Simulation summary

ordered Rb₀.₇₅K₁.₂₅PdSSe in #1
functional: hybrid DFT (HSE06)
remark: doubtful: it includes the strain energy of another functional's geometry
energy of mixing from Rb2PdSSe and K2PdSSe in the Cm structure: 3.583 meV/atom